Crystal; Space group; Case; measured; Functional; Remark; Result
BaSrFeRuO6; F-43m; 1 + 1 superlattice; -; PBEsol+U; not the ground state; mean atomic volume 12.4 Å^3/atom
CoRu2Sb; P4/mmm, No. 123; -; -; v2-sregTM; not the ground state; magnetization M 0.67 μB/atom
1T-titanium(IV) sulfide; P-3m1, No. 164; -; optical gap = 0.7 eV (C6 (CdI2 type), 298 K, near-stoichiometric, slightly Ti-rich); TM; doubtful: the gap is so narrow that the bands may be crossed or inverted; calculated band-gap energy 0.02 eV
TiCoB3; Cmcm, No. 63; -; -; PET-OMat-S (machine-learned potential); -; E_f -0.74 eV per atom
BaSrC4; Cm, No. 8; superlattice period 1 + 1; -; HSE06; -; calculated band-gap energy 3.44 eV
TiCrAu10; Pmmm; 1 + 1 superlattice; -; r²SCAN; -; magnetization M 0.43 μB/atom
ZnCd5SeSTe4; P3m1, No. 156; superlattice period 2 + 2; -; r²SCAN; -; hole effective mass (harmonic mean over directions) 0.348 mₑ
In2Au4BiSb; Amm2, No. 38; superlattice period 1 + 1; -; HSE06; -; N(E) within ~0.4 eV of E_F 0.326 states/eV per atom
Sr3Ca3Sn2O; P-3m1, No. 164; superlattice period 2 + 2; -; optB86b-vdW; -; calculated band-gap energy 0.00 eV
Mo2RuPtSi2; Pmc21, No. 26; superlattice period 1 + 1; -; r²SCAN+SOC; doubtful: it includes the strain energy of another functional's geometry; E_f -0.46 eV per atom
MoPdCo2Ge2; P4mm; -; -; optB88-vdW; doubtful: the average over energy may be far from the value at the Fermi level itself, and can even change the other way; N(E) within ~0.4 eV of E_F 1.048 states/eV per atom
TiNbFe3Pt3; Pmm2, No. 25; superlattice period 1 + 1; -; MACE-MPA-0 (machine-learned potential); -; E_f -0.46 eV per atom
Ti2Ni3CuGa2; P3m1, No. 156; -; -; PBEsol; -; mean atomic volume 13.1 Å^3/atom
LiPdCu6; P4/nmm, No. 129; superlattice period 2 + 2; -; PBEsol; -; E_f -0.05 eV per atom
ZrTiMo2Mg2C2; P3m1, No. 156; superlattice period 2 + 2; -; PBEsol; -; E_f -0.28 eV per atom
Zr3Pt2Ni; P21/m, No. 11; -; -; r²SCAN; -; "crystallographic density D_x 10.91 g cm⁻³; average nearest-neighbor distance 2.737 Å; cell parameter a 5.399 Å; unit-cell parameter b 4.251 Å; lattice constant c 9.649 Å; lattice parameter β (conventional cell) 96.54 °"
MgCdSe2; P4/mmm, No. 123; -; -; PBEsol; -; mean atomic volume 21.5 Å^3/atom
Mg2Ga2S5; -; free-standing 2D crystal; -; r²SCAN+D4; -; IP 5.74 eV
MnCoGe; P63/mmc, No. 194; -; -; PBEsol; -; E_f -0.23 eV per atom
InCrFCl2; P4/mmm, No. 123; -; -; PBEsol; -; "transverse acoustic velocity v_T in polycrystalline form 2.313 km s⁻¹; elastic Debye temperature θ_D 284.1 K"
MnCoN2; P-4m2; 1 + 1 superlattice; -; optB86b-vdW; doubtful: it includes the strain energy of another functional's geometry; E_f -0.34 eV per atom
AgRhCo; Pmm2, No. 25; -; -; PBEsol+DMFT; -; "max. long-lived d moment (PM state) 1.210 μB; largest instantaneous d-shell magnetic moment 1.766 μB; mass enhancement m*/m 2.447"
Zr2Pd4ZnGa; P-6m2, No. 187; superlattice period 2 + 2; -; r²SCAN; -; E_f -0.74 eV per atom
La2NiCuAs2; P-6m2; -; -; SevenNet-l3i5 (machine-learned potential); -; "shear modulus (VRH average) 28.70 GPa; aggregate Young's modulus Y (VRH) 77.16 GPa; elastic modulus C11 131.6 GPa; elastic modulus C12 75.78 GPa; elastic modulus C13 60.75 GPa; elastic modulus C33 99.68 GPa"